According to r2SCAN+rVV10, BaBiLa [I4/mmm] has a formation energy of -0.96 eV/atom.